crystal	system	functional	remark	apparent activation barrier, referenced to the gas-phase reactant [eV]
bond-breaking step CH3CH2I* → C2H5* + iodine adatom on ruthenium (0001) with a preadsorbed CH2CHCHCH2 density of 2.0 nm⁻²	supercell area of 1.02 nm²	rev-vdW-DF2	this method missed its lab check on clean surfaces' barriers; the barrier may be too low, as DFT didn't follow the whole path; any barrier to entering the layer is left out	-1.02